Crystal & Space group & System & Functional & Remark & Result \\
\hline
Pd₂GeSi & P4mm, No. 99 & - & PBEsol & without LO-TO splitting & ω_max(Γ) 312 1/cm \\
(10-10) TiRhGe surface & P6₃/mmc, No. 194 & 11.2 Å film & r2SCAN & - & workfunction 4.89 eV \\
KAt & Fm-3m & - & WC & - & theoretical band-gap energy 2.89 eV \\
(10-10) Sc₃PdAl₃Si₂ surface & P-62m, No. 189 & 11.4 Å film & r2SCAN & - & N(E) within ~0.2 eV of EF 0.283 states/eV per atom \\
Y₃Sc₂In₂N₇ & R3m, No. 160 & lanthanum replacing yttrium (La_Y) (site 1 of 3), 1 in 9 & HSE06 & - & theoretical largest energy gap near the Fermi level 1.840 eV; theoretical HOMO-LUMO energy gap ΔEHL 1.840 eV \\
RuCo2Ni & P4/mmm & neutral Ru vacancy, 32-atom cell, from the pure elements & PBEsol & - & defect formation enthalpy ΔHf 1.38 eV \\
NbVGe₂Sb₂ & P4mm, No. 99 & - & r2SCAN & - & N(E) within ~0.4 eV of EF 0.278 states/eV per atom \\
(11-20) CaRhSb₂ surface & R3m, No. 160 & 8.5 Å film & r2SCAN & - & mean NN distance 2.722 Å; separation of the film's two opposite outermost atomic planes 6.999 Å; shortest interatomic distance d_min 2.565 Å \\
Cd₈MgSnS₂Te₄Se₄ & P2/m, No. 10 & - & r2SCAN & doubtful: the cell and its end members may not have kept one structure & mixing enthalpy with respect to C2/m Cd₄SnSTe₂Se₂ and C2/m Cd₄MgSTe₂Se₂ -1.269 meV atom⁻¹ \\
Y₂Pt₃PdGa₂ & P3m1, No. 156 & neutral native gallium interstitial (Gaᵢ), 32-atom cell, from the pure elements & r2SCAN & - & defect formation enthalpy ΔHf 0.15 eV \\
Au₂BrI & P4₂cm, No. 101 & atomically thin sheet, 1 layer & optB88-vdW & - & theoretical band-gap energy 1.76 eV \\
SrMg2CrN4 & Pmn21 & (010) surface, 11.2 Å film & PBEsol & - & electron affinity 2.84 eV \\
Ag₂TcBr₆ & - & magnesium replacing silver (Mg_Ag) in a sheet, 1 in 8 & HSE12s & - & workfunction 6.70 eV \\
BaSiSe3 & C2/m & Ga substituting for Si, 1 in 8 & TASK & - & theoretical largest energy gap near the Fermi level 3.310 eV; theoretical HOMO-LUMO energy gap ΔEHL 0.000 eV \\
TaMoS3Se & R3m & Br substituting for Se, 1 in 4 & rVV10 & - & N(E) within ~0.4 eV of EF 0.454 states/eV per atom \\
HfGeSi2O8 & Cmm2 & (010) surface, 9.5 Å film & HISS & doubtful: it includes the strain energy of another functional's geometry & surface energy γ 1.24 J/m^2 \\